Task: estimate the PBEsol on r²SCAN+rVV10 geometries result for K/Nb co-doped perovskite BaTiO3 (1 K_Ba + 1 Nb_Ti per 8 f.u.) (SG Cm, 1 SQS, stress = 0, pseudocubic a ≤ b ≤ c) (remark: not checked against measurements).
Answer: average a-axis dynamical effective charge of titanium 6.24 e, average Ti Born charge Z* parallel to b 6.24 e, site-averaged BEC of Ti along c 6.17 e, average a-axis dynamical effective charge of niobium 8.00 e, average Nb Born charge Z* parallel to b 8.00 e and site-averaged BEC of Nb along c 7.77 e